Computed values

DD-r2SCANH with spin-orbit coupling predicts that RbBO2 [No. 167] has an energy by which the lowest direct gap exceeds the band gap with the DD-r2SCANH functional of 0.00 eV. rev-vdW-DF2 gives CdSb2Br2 [No. 166] (treated as non-magnetic) a volumetric mass density of 5.28 g/cm^3. r2SCAN+rVV10 predicts that Pb2BrCl3 [R3m] (remark: without LO-TO splitting) has a top zone-centre optical mode of 176 cm-1. r2SCAN, from the optical spectrum gives HfZrN2 [No. 166] a Drude plasma frequency of 7.88 eV. r2SCAN+rVV10 predicts that LiVMo3O12 [P1] has a volumetric mass density of 4.49 g/cm^3, an energy above the convex hull of competing phases of 33 meV/atom and an atomisation energy per atom of 5.65 eV atom⁻¹. Boltzmann equation in PET-MAD, on a structure that the potential relaxed and DFT didn't gives RbBaI3 [No. 62] (temperature: 250) a direction-averaged lattice thermal conductivity at 250 K from the phonon BTE with a machine-learning interatomic potential of 0.38 W/(m·K), a lattice thermal conductivity (LTC) along the highest-LTC direction, MLFF-based BTE, 250 K of 0.52 W/(m·K), a MLIP-BTE phonon thermal conductivity at 250 K, minimised over all directions of 0.22 W/(m·K), a κ_L anisotropy (max/min) at 250 K from the phonon BTE with an ML potential of 2.40, an average isotopically pure lattice thermal conductivity at 250 K (BTE, machine-learning potential) of 0.38 W/(m·K) and an avg. phonon linewidth/frequency (250 K, BTE, ML potential) of 4.3 %. GGA-PBEsol predicts that NaNbO2(OH)2 [No. 43] has a volumetric mass density of 3.93 g/cm^3. r²SCAN predicts that O3-type NaCrS2 has a volumetric mass density of 3.23 g/cm^3, an energy above the convex hull of competing phases of -106 meV/atom and an atomisation energy per atom of 3.89 eV atom⁻¹. In the lab, it shows a density of 3.3 g/cm³ (caswellsilverite, calculated from cell, X-ray). GGA-PBEsol gives MgSc6S8 [No. 225] a formation enthalpy of -1.96 eV atom⁻¹. PBEsol, harmonic gives Y3Ni2Ru4Sn5 [No. 71] a softest optical mode frequency at q = 0 in GGA-PBEsol (negative if unstable) of -5 cm-1, a highest Γ-point phonon frequency without LO-TO splitting (PBEsol) of 269 cm-1, a min ω_ph(q) over cell-doubling q (PBEsol, < 0 if imaginary) of -44 cm-1, a PBEsol minimum phonon frequency ω_min (negative if imaginary, otherwise set to 0) of -44 cm-1 and a maximum lattice vibrational frequency at the PBEsol level of 275 cm-1. r²SCAN gives Li2ZnGa2 [No. 166] a width of the photon-energy range with indefinite permittivity of 0.00 eV, a chroma in the L*a*b* color space of 8, a L* of 88, a CIELAB red–green component of -1, a b* component in CIE L*a*b* color space of 8 and a minimum ħω_p over polarizations of 6.51 eV. r2SCAN+rVV10 predicts that In2TeSe [No. 187] has a volumetric mass density of 5.58 g/cm^3, an energy above the convex hull of competing phases of 19 meV/atom and an atomisation energy per atom of 3.15 eV atom⁻¹. r2SCAN+rVV10 gives LaAcI2Br4 [No. 6] a static relative permittivity of 9.2. r2SCAN+rVV10 predicts that CsCaHCl2 [No. 123] has a formation enthalpy of -1.98 eV atom⁻¹. PBEsol with the coupling to phonons gives CaLa5In2 [I4/mmm] an electronic specific heat coefficient γ of 44.08 mJ/(mol K²). GGA-PBEsol predicts that Zr2Nb5Zn [No. 123] has an electron-phonon resistivity at 300 K of 39.8 uOhm cm.